Crystal  Symmetry  Method  Remark  Mean electron mass [electron masses]
Ca4Ta2O9  P6_3/m  r2SCAN  -  1.46
CsRbSe  F-43m  PBEsol+D3(BJ)  -  0.36
ordered Cd0.25Zn0.25Hg0.5Se0.75Te0.25  Cm  HSE06  -  0.05
MgSeO4  I-4  HSEsol  -  0.61
LuWN3  P21/m  MS0  -  0.43
ordered Ga0.5Al0.5P0.5Sb0.5  Pmc2_1  HSE06  -  0.19
Ba2MgS3  P-3m1  vdW-DF-C09  -  0.42
Ti2Si3C5  P3m1  PBEsol  doubtful  0.89